Computed values

amorphous In-Ga-Zn oxide (In:Ga:Zn = 2:1:2), O atom (neighbours Ga at 1.95 Å (which has 4 O), Zn at 2.08 Å (4 O), In at 2.12 Å (6 O), In at 2.27 Å (6 O); 2.77 Å from the defect) at an O vacancy holding two H (charge 0; as two H on metals; the missing O was bonded to 2 In, 1 Ga and 1 Zn; nearest metals Zn at 1.9 Å, In at 2.2 Å, Ga at 2.3 Å, In at 2.6 Å and Zn at 3.1 Å)
functional: LAK on r2SCAN geometries
remark: such values missed their lab check; a learned potential made the glass; includes a lasting rearrangement of the glass; the sign means little, as η is near 1
quadrupole coupling C_Q of ¹⁷O: -2.80 MHz
field-gradient asymmetry η: 0.90

amorphous Ga-Zn-O with Ga:Zn = 2:1, O atom (bonded to 1 Ga and 2 Zn at 1.79 to 1.89 Å), quenched structure 1, no defects
functional: r2SCAN with semicore states
remark: such values missed their lab check; a learned potential made the glass
quadrupole coupling C_Q of ¹⁷O: 5.01 MHz

low-density a-InGaZnO4 model with ρ = 5.24 g·cm⁻³, O atom (bonded to 1 In and 3 Zn at 1.89 to 2.28 Å), quenched structure 2, no defects
functional: r2SCAN with semicore states
remark: such values missed their lab check; a learned potential made the glass
quadrupole coupling C_Q of ¹⁷O: -2.14 MHz

amorphous In-Zn-O with In:Zn = 2:1, O atom (bonded to 3 In; 2.56 Å from the defect) at an O vacancy holding one H (charge -1; as H on metal; the missing O was bonded to 3 In; nearest metals In at 1.5 Å, In at 2.1 Å, In at 2.4 Å, Zn at 2.4 Å and In at 3.6 Å)
functional: LAK on r2SCAN geometries
remark: such values missed their lab check; a learned potential made the glass; it may ionize in a larger cell; metals trap two of the electrons, and in HSE06 such forms are almost never as stable as charge +1; includes a lasting rearrangement of the glass
quadrupole coupling C_Q of ¹⁷O: 5.19 MHz

amorphous In-Zn-O with In:Zn = 5:1, O atom (bonded to 2 In and 2 Zn; 3.98 Å from the defect) at interstitial H (charge +1; as a hydroxyl; nearest metals In at 2.6 Å, In at 2.7 Å, In at 2.9 Å, In at 3.0 Å and In at 3.2 Å)
functional: r²SCAN
remark: such values missed their lab check; a learned potential made the glass
quadrupole coupling C_Q of ¹⁷O: 2.42 MHz
field-gradient asymmetry η: 0.70

a-InGaZnO (In:Ga:Zn = 3:1:1), O atom (bonded to 2 In and 2 Zn; 3.10 Å from the defect) at an O vacancy (charge 0; the missing O was bonded to 3 In; nearest metals In at 1.7 Å, In at 1.8 Å, In at 2.2 Å, In at 3.2 Å and Ga at 3.6 Å)
functional: LAK on r2SCAN geometries
remark: such values missed their lab check; a learned potential made the glass; the sign means little, as η is near 1
quadrupole coupling C_Q of ¹⁷O: -2.91 MHz

amorphous In-Zn oxide (In:Zn = 1:3), O atom (bonded to 1 In and 2 Zn; 3.60 Å from the defect) at interstitial H (charge +1; as a hydroxyl; nearest metals Zn at 2.5 Å, In at 2.6 Å, Zn at 2.6 Å, Zn at 2.6 Å and Zn at 2.6 Å)
functional: HSE06 on r2SCAN geometries
remark: such values missed their lab check; a learned potential made the glass
quadrupole coupling C_Q of ¹⁷O: 4.97 MHz

amorphous In-Zn-O with In:Zn = 1:1, O atom (bonded to 2 In and 2 Zn; 2.47 Å from the defect) (the lower in coupling of 2 such) at interstitial H (charge -1; as H on metal; nearest metals Zn at 1.7 Å, Zn at 1.8 Å, In at 2.8 Å, Zn at 2.9 Å and Zn at 3.1 Å)
functional: r²SCAN
remark: such values missed their lab check; a learned potential made the glass; usually not the lowest form at this charge
quadrupole coupling C_Q of ¹⁷O: 1.48 MHz
field-gradient asymmetry η: 0.80

amorphous Ga2O3, O atom (bonded to 3 Ga at 1.81 to 2.05 Å), defect-free, quenched sample 1
functional: r²SCAN
remark: such values missed their lab check; a learned potential made the glass
quadrupole coupling C_Q of ¹⁷O: 5.25 MHz
field-gradient asymmetry η: 0.44

a-InGaZnO (In:Ga:Zn = 4:1:1), O atom (bonded to 1 In and 2 Ga; 3.38 Å from the defect) at interstitial H (charge -1; as a hydroxyl; nearest metals In at 2.4 Å, In at 2.4 Å, In at 2.5 Å, In at 2.9 Å and Ga at 3.0 Å)
functional: HSE06 on r2SCAN geometries
remark: such values missed their lab check; a learned potential made the glass; metals trap two of the electrons, and in HSE06 such forms are almost never as stable as charge +1; includes a lasting rearrangement of the glass
quadrupole coupling C_Q of ¹⁷O: 5.37 MHz

amorphous In-Ga-Zn oxide (In:Ga:Zn = 3:1:2), O atom (bonded to 3 In and 1 Zn; 3.32 Å from the defect) at an O vacancy holding one H (charge +1; as H on metal; the missing O was bonded to 3 In and 1 Zn; nearest metals Zn at 1.7 Å, In at 2.2 Å, In at 2.5 Å, In at 2.6 Å and In at 3.4 Å)
functional: r²SCAN
remark: such values missed their lab check; a learned potential made the glass; includes a lasting rearrangement of the glass
quadrupole coupling C_Q of ¹⁷O: -1.34 MHz
field-gradient asymmetry η: 0.36

a-InGaZnO (In:Ga:Zn = 4:2:3), O atom (bonded to 2 In, 1 Ga and 1 Zn at 1.97 to 2.20 Å), quenched structure 6, no defects
functional: r2SCAN with semicore states
remark: such values missed their lab check; a learned potential made the glass
quadrupole coupling C_Q of ¹⁷O: -2.33 MHz

a-InGaZnO (In:Ga:Zn = 5:1:6), O atom (bonded to 3 In and 1 Zn at 1.99 to 2.20 Å), quenched structure 3, no defects
functional: LAK on r2SCAN geometries
remark: such values missed their lab check; a learned potential made the glass; the sign means little, as η is near 1
quadrupole coupling C_Q of ¹⁷O: 1.66 MHz

a-InGaZnO (In:Ga:Zn = 1:1:2), O atom (bonded to 1 In, 1 Ga and 1 Zn; to 1 In, 1 Ga and 2 Zn without the defect; 2.82 Å from the defect) at an O vacancy (charge +2; the missing O was bonded to 2 In and 2 Zn; nearest metals Zn at 1.7 Å, In at 2.6 Å, Ga at 3.0 Å, Zn at 3.1 Å and Zn at 3.2 Å)
functional: HSE06 on r2SCAN geometries
remark: such values missed their lab check; a learned potential made the glass; includes a lasting rearrangement of the glass
quadrupole coupling C_Q of ¹⁷O: 3.46 MHz

a-InGaZnO (In:Ga:Zn = 1:2:1), O atom (bonded to 2 In, 1 Ga and 1 Zn; to 2 In and 1 Ga without the defect; 3.14 Å from the defect) at interstitial H (charge -1; as H on metal; nearest metals Zn at 1.6 Å, Ga at 1.8 Å, In at 3.1 Å, Ga at 3.2 Å and Ga at 3.2 Å)
functional: r²SCAN
remark: such values missed their lab check; a learned potential made the glass; usually not the lowest form at this charge; the sign means little, as η is near 1
quadrupole coupling C_Q of ¹⁷O: -3.37 MHz
field-gradient asymmetry η: 0.94

amorphous In-Ga-O with In:Ga = 1:5, O atom (bonded to 1 In and 2 Ga at 1.84 to 2.09 Å), quenched structure 1, no defects
functional: LAK on r2SCAN geometries
remark: such values missed their lab check; a learned potential made the glass
quadrupole coupling C_Q of ¹⁷O: 4.82 MHz

a-InGaZnO (In:Ga:Zn = 10:1:1), O atom (bonded to 3 In at 2.01 to 2.22 Å), quenched structure 4, no defects
functional: HSE06 on r2SCAN geometries
remark: such values missed their lab check; a learned potential made the glass
quadrupole coupling C_Q of ¹⁷O: 4.00 MHz

a-InGaZnO (In:Ga:Zn = 2:1:1), O atom (bonded to 2 In, 1 Ga and 1 Zn; 3.71 Å from the defect) at interstitial H (charge +1; as a hydroxyl; nearest metals Ga at 2.5 Å, In at 2.7 Å, In at 3.0 Å, In at 3.3 Å and Zn at 3.5 Å)
functional: HSE06 on r2SCAN geometries
remark: such values missed their lab check; a learned potential made the glass
quadrupole coupling C_Q of ¹⁷O: -1.86 MHz

a-InGaZnO (In:Ga:Zn = 1:3:2), O atom (bonded to 2 Ga and 1 Zn; 3.08 Å from the defect) at interstitial H (charge -1; as H on metal; nearest metals Ga at 1.6 Å, Ga at 2.4 Å, Zn at 2.4 Å, Ga at 2.8 Å and Zn at 2.9 Å)
functional: LAK on r2SCAN geometries
remark: such values missed their lab check; a learned potential made the glass; usually not the lowest form at this charge; includes a lasting rearrangement of the glass; the sign means little, as η is near 1
quadrupole coupling C_Q of ¹⁷O: -4.09 MHz

amorphous Ga-Zn-O with Ga:Zn = 5:1, O atom (bonded to 2 Ga at 1.80 to 1.82 Å), quenched structure 2, no defects
functional: HSE06 on r2SCAN geometries
remark: such values missed their lab check; a learned potential made the glass
quadrupole coupling C_Q of ¹⁷O: 5.13 MHz

a-InGaZnO (In:Ga:Zn = 1:3:6), O atom (bonded to 1 In and 3 Zn; 3.43 Å from the defect) at an O vacancy (charge +2; the missing O was bonded to 4 Zn; nearest metals Zn at 2.2 Å, Zn at 2.3 Å, Zn at 2.5 Å, Zn at 2.6 Å and Zn at 2.7 Å)
functional: HSE06 on r2SCAN geometries
remark: such values missed their lab check; a learned potential made the glass
quadrupole coupling C_Q of ¹⁷O: -3.60 MHz

amorphous Ga-Zn oxide (Ga:Zn = 1:5), O atom (bonded to 1 Ga and 2 Zn; 1.86 Å from the defect) at interstitial H (charge +1; as a hydroxyl; nearest metals Ga at 2.3 Å, Zn at 2.6 Å, Ga at 2.7 Å, Zn at 2.9 Å and Zn at 3.1 Å)
functional: r²SCAN
remark: such values missed their lab check; a learned potential made the glass; the sign means little, as η is near 1
quadrupole coupling C_Q of ¹⁷O: 3.58 MHz
field-gradient asymmetry η: 0.96